DFT results

At the MACE-MPA-0 (machine-learned potential) level, ordered MgSn₀.₅Ge₀.₅As₂ (space group I4̄) (remark: without LO-TO splitting) shows a top optical phonon of 287 cm⁻¹.
According to DFT (r2SCAN), alpha-ZrSi (remark: without LO-TO splitting) has a top optical phonon of 398 cm⁻¹.